First-principles data

formula & symmetry & functional & result \\
\hline
Hg$_{3}$ZnS$_{4}$ & Pmn2$_{1}$, No. 31 & r2SCAN+rVV10 & theoretical density 6.93 g/cm3; E$_{hull}$ (compound itself excluded from the hull) 37 meV per atom; energy of cohesion 2.41 eV atom⁻¹ \\
MgGaSiAs$_{3}$ & Cc, No. 9 & HSE06 & calculated bandgap energy 2.01 eV \\
RuZn$_{5}$ & Immm, No. 71 & GGA-PBEsol & K$_{0}$ 142 GPa \\
Hf$_{2}$TeO$_{6}$ & P2$_{1}$/c, No. 14 & r2SCAN+D4 & static dielectric constant κ 22.8 \\